With r2SCAN+U, we obtain for FrFe2F6 (I41/amd) a nearest-neighbour Fe–F distance of 1.99 Å and a nearest-neighbour Fr–F distance of 3.25 Å. With r2SCAN+U+rVV10, we obtain for CsVI3 (P63/mmc, hexagonal) a shear modulus of elasticity of 6.5 GPa, a Young's modulus E of 17.2 GPa, a Poisson's coefficient ν of 0.33, a density ρ of 4.87 g/cm³, a bulk modulus of 16.4 GPa and an A^U of 3.7. With DFT-r2SCAN, we obtain for Na4(SeO4)2·3H2O (Fdd2) a formation energy relative to the convex hull of 0.0 meV per atom, a crystal binding energy relative to isolated atoms of 3.69 eV atom⁻¹ and a density ρ of 2.81 g/cm³. With r2SCAN+U, we obtain for Ag3MnF8 (C222, orthorhombic) a slope of ln(magnetic moment) vs. ln(volume) of -0.06 and a bulk modulus of 21.4 GPa.